Simulation summary

Task: estimate the AM05 result for the (11-20) surface of LaAu2In (P63/mmc) (12.0 Å film).
Answer: DOS within ~0.2 eV of E_F 0.696 states/eV per atom

Q: What does DFT (PBEsol) give for the (100) surface of Cs2PbCl2At2 (I4/mmm) (11.3 Å film)?
A: The calculated minimum direct band gap is 2.471 eV.

Q: What does PBE0-1/3 give for Mg substituting for Zn (site 3 of 5) in Cd3Zn5S5Se3 (Pm) (1 in 10)?
A: The calculated width of the largest electronic gap close to E_F is 3.419 eV and the calculated HOMO-LUMO gap is 3.419 eV.

Task: estimate the TASK result for Mn3Fe3PtNi (No. 99).
Answer: total magnetic moment per atom 2.75 μB/atom

Q: What does vdW-DF3-opt2 give for the (010) surface of PtNiZn3 (C2/c) (13.6 Å film)?
A: The DOS within ~0.2 eV of E_F is 0.307 states/eV per atom.

Q: What does DFT (LDA) give for a (110)-oriented surface of MgNiN (No. 123) (8.8-Å-thick slab)?
A: The total magnetic moment per atom is 0.04 μB/atom.

Task: estimate the DFT (r2SCAN) result for K_Sr in SrY2O4 (No. 141) (1 out of 4).
Answer: a 6.947 Å, lattice parameter c 9.816 Å, average distance from the impurity site to the 4 nearest atoms 2.525 Å and relative change in volume per atom 1.317 %

Q: What does hybrid DFT (HSE06) give for MnMoP2 (No. 194)?
A: The DOS within ~0.4 eV of E_F is 0.321 states/eV per atom, the spin polarisation in the vicinity of the Fermi level is -41.03 % and the highest spin moment of any atom is 2.767 μ_B.

Task: estimate the PET-OMAD-S (machine-learned potential) result for Hf2NbAl (No. 63).
Answer: average volume per atom 18.9 A^3/atom

Q: What does DFT (PBEsol) give for a (100)-oriented surface of MgLa2N2 (No. 139) (9.3-Å-thick slab)?
A: The DOS within ~0.2 eV of E_F is 0.554 states/eV per atom.

Task: estimate the DFT (PBEsol) result for Pb2SnS2Te (No. 164).
Answer: Voigt–Reuss–Hill shear modulus 30.95 GPa, Young's modulus E in the Hill approximation 77.99 GPa, C11 93.90 GPa, C12 27.87 GPa, C13 42.05 GPa and C33 75.82 GPa

Q: What does DFT (r2SCAN) give for neutral V_S (site 4 of 8) in NbW2SnS8 (No. 156) (36-site supercell)?
A: The DOS within ~0.4 eV of E_F is 0.143 states/eV per atom.

Q: What does DFT (PBEsol) give for a neutral P vacancy (4-fold site) in CaP4 (P21/c) (30-atom cell, Ca-rich)?
A: The formation energy E_f is 0.86 eV.

Q: What does vdW-DF-cx give for the (010) surface of Sc6IrCo5 (Cmmm) (13.1 Å film) (remark: doubtful: it includes the strain energy of another functional's geometry)?
A: The surface formation energy is 2.28 J/m².

Q: What does DFT (PBEsol) give for a (001)-oriented surface of IrCo2 (No. 12) (17.5-Å-thick slab)?
A: The total magnetic moment per atom is 1.12 μB/atom.

Task: estimate the hybrid DFT (HSE06) result for Cd9SnSe8 (R3m) (far pair) (remark: doubtful: it includes the strain energy of another functional's geometry).
Answer: pair interaction energy E_int (negative values indicate attraction) -0.389 eV

Task: estimate the hybrid DFT (HSE06) result for neutral V_Zr in ZrSnS3Se (No. 12) (24-site supercell).
Answer: calculated width of the largest electronic gap close to E_F 0.756 eV and calculated HOMO-LUMO gap 0.756 eV

Task: estimate the SCAN+rVV10 result for a neutral V-on-Al antisite in V3Al (Fm-3m) (32-atom cell) (remark: doubtful: the average over energy may be far from the value at the Fermi level itself, and can even change the other way).
Answer: DOS within ~0.4 eV of E_F 1.021 states/eV per atom

Task: estimate the hybrid DFT (HSE06) result for Mg_Ga in InGaAl2O6 (No. 160) (1 out of 4).
Answer: substitution energy 0.67 eV

Q: What does DFT (PBEsol) give for neutral Ti_Ta in TiTaCo2Al4 (No. 99) (32-site supercell)?
A: The DOS within ~0.4 eV of E_F is 0.710 states/eV per atom.

Task: estimate the DFT (r2SCAN) result for the (10-10) surface of VGaO3 (P63/mmc) (10.9 Å film).
Answer: highest spin moment of any atom 1.686 μ_B

Task: estimate the optPBE-vdW result for ZrMo3Hf2Ta2C4N4 (No. 12).
Answer: DOS within ~0.4 eV of E_F 0.359 states/eV per atom

Task: estimate the HSE12 result for a (001)-oriented surface of Tl2ZrBr6 (No. 12) (12.2-Å-thick slab).
Answer: calculated electronic band gap 4.06 eV

Q: What does rVV10 give for a (010)-oriented surface of UCoGe (No. 62) (4.3-Å-thick slab)?
A: The DOS within ~0.2 eV of E_F is 1.278 states/eV per atom, the spin polarisation in the vicinity of the Fermi level is 33.34 % and the highest spin moment of any atom is 0.513 μ_B.

Q: What does r²SCAN+rVV10 give for Ag_Au (4-fold site) in BaAu2GaSi (No. 67) (1 out of 12)?
A: The substitution energy is 0.48 eV.

Q: What does hybrid DFT (HSE06) give for a (101)-oriented surface of Mg4GaSn (No. 123) (7.6-Å-thick slab)?
A: The DOS within ~0.2 eV of E_F is 0.481 states/eV per atom.

Q: What does vdW-DF-cx give for IrBiSe (P213)?
A: The calculated width of the largest electronic gap close to E_F is 0.613 eV and the calculated HOMO-LUMO gap is 0.613 eV.

Task: estimate the DFT (r2SCAN) result for Ag13In2 (P-1).
Answer: a 5.113 Å, b-axis length 7.193 Å, lattice parameter c 7.759 Å, volumetric mass density 10.11 g/cc, mean nearest-neighbor separation 2.882 Å and minimum distance between any two atoms 2.861 Å

Q: What does r²SCAN+rVV10 give for the (10-10) surface of Pd2NiTe6 (P-31m) (6.0 Å film)?
A: The surface formation energy is 0.78 J/m².

Q: What does HISS give for the (100) surface of Ba2Fe2OSe2F2 (I4/mmm) (6.2 Å film)?
A: The highest spin moment of any atom is 3.367 μ_B.

Q: What does DFT (PBEsol) give for TiCo2 (Pnma)?
A: The DOS within ~0.4 eV of E_F is 0.991 states/eV per atom, the spin polarisation in the vicinity of the Fermi level is -17.80 % and the highest spin moment of any atom is 0.503 μ_B.

Q: What does r²SCAN+rVV10 give for WMo2S3Te3 (No. 8)?
A: The hole conductivity effective mass (directional harmonic mean) is 0.932 m0.